First-principles data

formula & symmetry & system & functional & nearest I–Al separation [angstrom] & nearest I–Rh separation [angstrom] & off-centre distance of iodine from the closest ideal rhodium site (vacated) [angstrom] \\
\hline
RhAl & Pm-3m & I trapped at a vacancy of Rh, I next to 8 Al and 6 Rh & r²SCAN & 2.75 & 3.01 & 0.00 \\